interstitial O in amorphous In-Ga-Zn oxide (In:Ga:Zn = 1:1:2), mean over sites by DD-PBE0 (remark: a learned potential made the glass; not checked against measurements; it may sooner change its charge at most sites; a lower hop is often missed) → lowest single-hop barrier (charge 0, the O-O bond passes to another pair of O) 1.53 eV
an O vacancy in amorphous In-Al oxide (In:Al = 2:1), mean over 3 sites with 2 In + 1 Al around the O site by hybrid DFT (HSE06) (remark: a learned potential made the glass; not checked against measurements) → minimum single-hop barrier for vacancy migration, q = +2 0.70 eV
hydrogen interstitial defect in a-Ga-Sn-O, Ga/Sn = 1/1, average over sites by HSE06 (relaxed in HSE06) (remark: a learned potential made the glass; not checked against measurements) → Ea,min (single proton hop to another O, q = +1) 0.67 eV
hydrogen interstitial defect in a-In-Hf-O, In/Hf = 5/1, average over sites by DFT (r2SCAN) (remark: a learned potential made the glass; not checked against measurements) → Ea,min (single proton hop to another O, q = +1) 0.66 eV
chlorine-on-oxygen substitutional defect in amorphous indium-gallium-zinc oxide (In:Ga:Zn molar ratio of 1:1:4), average over sites by DD-PBE0 (remark: a learned potential made the glass; not checked against measurements; a lower hop is often missed; one hop doesn't show how mobile it is) → minimum migration barrier for a single Cl hop in the +1 charge state 1.32 eV
O vacancy in amorphous In2O3 (in cells of 150 atoms), averaged over 10 O sites, each coordinated by 3 In by hybrid DFT (HSE06) (remark: a learned potential made the glass; not checked against measurements) → minimum single-hop barrier for vacancy migration, q = +2 0.55 eV
interstitial H in a-InGaZnO4 at a reduced density of 5.24 g/cm³, site-averaged (n = 4), hydroxyl O bound to 1 Ga and 1 Zn by hybrid DFT (HSE06) (remark: a learned potential made the glass; not checked against measurements) → Ea,min (single proton hop to another O, q = +1) 0.43 eV
an O vacancy holding one H in amorphous In-Y oxide (In:Y = 5:1), mean over sites by HSE06 (relaxed in HSE06) (remark: a learned potential made the glass; not checked against measurements; in r2SCAN it would probably ionise first at some sites) → minimum barrier for a single hop converting M–H to hydroxyl, q = +1 1.15 eV, smallest activation energy for an elementary H jump between metal cations, charge state +1 1.33 eV
interstitial H2 molecule in amorphous In-Ga-Zn oxide (In:Ga:Zn = 2:2:1), mean over sites beside voids by HSE06 (relaxed in HSE06) (remark: a learned potential made the glass; not checked against measurements) → lowest single-hop diffusion barrier for H2 (q = 0) 0.62 eV
an O vacancy holding one H in amorphous In-Ti oxide (In:Ti = 5:1), mean over sites by DD-PBE0 (remark: a learned potential made the glass; not checked against measurements; in r2SCAN it would probably ionise first at some sites) → minimum barrier for a single hop converting M–H to hydroxyl, q = +1 1.13 eV, smallest activation energy for an elementary H jump between metal cations, charge state +1 1.38 eV
hydrogen interstitial defect in a-Sn-Zn-O, Sn/Zn = 1/2, site-averaged (n = 8), hydroxyl O bound to 1 Sn and 2 Zn by hybrid DFT (HSE06) (remark: a learned potential made the glass; not checked against measurements) → Ea,min (single proton hop to another O, q = +1) 0.63 eV